Calculated properties

* gas-phase reaction BCl2(SH) → BCl2 + SH: r2SCAN-D4//PBE0-D3(BJ) (remark: not checked against measurements) bond dissociation enthalpy at 298 K 420.3 kJ/mol
* gas-phase reaction GeH3 → GeH2 + H: r2SCAN-D4//PBE0-D3(BJ) bond dissociation enthalpy at 298 K 260.9 kJ/mol
* gas-phase reaction Cr(OAc)3 → Cr(OAc)2 + OAc: PBE0-D3(BJ) (remark: not checked against measurements) bond dissociation enthalpy at 298 K 325.7 kJ/mol, reaction entropy at 298 K and 1 bar 196 J/(mol K)
* the gas-phase reaction ScCl3(CO) → ScCl3 + CO: ωB97M-V//PBE0-D3(BJ) (remark: not checked against measurements) bond dissociation enthalpy at 298 K 61.4 kJ/mol, Gibbs energy of reaction at 298 K and 1 bar 22 kJ/mol, Gibbs energy of reaction at 500 K and 1 bar -6 kJ/mol, Gibbs energy of reaction at 700 K and 1 bar -34 kJ/mol
* gas-phase reaction Cd(NMe2)2 → Cd(NMe2) + NMe2: r2SCAN-D4//PBE0-D3(BJ) (remark: not checked against measurements) bond dissociation enthalpy at 298 K 177.1 kJ/mol
* gas-phase reaction SiMe3(NC4H8) → SiMe3 + NC4H8, NC4H8: pyrrolidino: ωB97M-V//PBE0-D3(BJ) (remark: not checked against measurements) bond dissociation enthalpy at 298 K 399.2 kJ/mol, Gibbs energy of reaction at 298 K and 1 bar 345 kJ/mol, Gibbs energy of reaction at 500 K and 1 bar 305 kJ/mol, Gibbs energy of reaction at 700 K and 1 bar 266 kJ/mol
* gas-phase reaction Rh(CO)3(NO) → Rh(CO)3 + NO: r2SCAN-D4//PBE0-D3(BJ) (remark: not checked against measurements) bond dissociation enthalpy at 298 K 190.4 kJ/mol
* gas-phase reaction Sc(vinyl)Cl2 → ScCl2 + vinyl: CCSD(T)//PBE0-D3(BJ) (remark: not checked against measurements) bond dissociation enthalpy at 298 K 351.2 kJ/mol